First-principles data

single interstitial Hf atom in a-TaB2, inserted into the largest voids, then relaxed, average over sites | r²SCAN (remark: a learned potential made the glass) | Q_B(Hf), relaxed site 1.54 e | Bader atomic volume of Hf in the relaxed resting position 11.6 Å³ | local magnetic moment of Hf in the relaxed position 0 μB | relaxed NN distance around Hf 2.29 angstrom
cubic yttrium oxide, hafnium-for-yttrium substitution neighboring a hafnium-for-yttrium substitution, charge 0, on the Y site with 6 O at 2.25 to 2.33 Å, atom: Hf with 5 O at 2.06 to 2.34 Å, part of the defect | r²SCAN | ground-state Bader charge of Hf 1.73 e
monoclinic HfO2(001) sandwiched between Ti3AlC(001) electrodes, Hf atom (bonded to 1 H at 2.01 Å and 5 O at 2.04 to 2.37 Å; bonded to the added H; 2.9 Å into the monoclinic HfO2(001) from the electrode's outer plane) at H on O's site (1.6 Å into the monoclinic HfO2(001) from the electrode's outer plane) in a stack | r²SCAN (remark: one small model of the interface; the stack's own moments are left out) | ground-state Bader charge of Hf 2.18 e | occupancy gain of the atom carrying the core hole (states within about ±1 eV of E_F) 0.83
hydroxylated monoclinic HfO2(-111), with 2.3 terminal OH and 2.3 bridging OH per nm², surface Hf atom (bonded to 6 O and H; 1.7 Å below the adsorbate-free surface's top heavy atom) beside intact adsorbed Hf(NEt2)4, coverage 0.57 per nm² | r2SCAN on r2SCAN+rVV10 geometries (remark: at best metastable, as a reacted form is lower; less sure, as electrons probably drifted into a level that the hole pulls down) | Hf Bader charge (core-hole state, incl. hole charge) 2.70 e
non-crystalline SiO2 carrying 4.1 Si-CH3 terminations per nm² of surface, Hf atom (bonded to 4 O, and to O of the surface) of intact adsorbed Hf(OEt)4, coverage = 0.34/nm2 | r2SCAN on r2SCAN+rVV10 geometries (remark: one small patch, and a learned potential made the glass) | ground-state Bader charge of Hf 2.58 e | Hf Bader charge (core-hole state, incl. hole charge) 2.73 e | Bader electrons gained by the adsorbate upon core-hole creation (overestimates the charge transfer) 0.07
hafnon (hafnium silicate), vanadium-for-hafnium substitution, charge +1, atom: Hf with 8 O at 2.11 to 2.37 Å, 3.6 Å from the defect | r²SCAN | ground-state Bader charge of Hf 2.74 e | defect-induced change in the Bader charge on hafnium 0.00 e
clean AlN(10-10), Hf atom (in C9H17HfN2; bonded to 2 N and 5 C, and to 2 N of the surface) of reacted HfCp(NMe2)3 (split into C9H17HfN2 (on Al and N) and C2H6N (on Al)), coverage = 0.59/nm2 | r2SCAN on r2SCAN+rVV10 geometries (remark: other products may be lower; less sure, as electrons probably drifted into a level that the hole pulls down) | Hf Bader charge (core-hole state, incl. hole charge) 2.21 e | Bader electrons gained by the adsorbate upon core-hole creation (overestimates the charge transfer) 0.51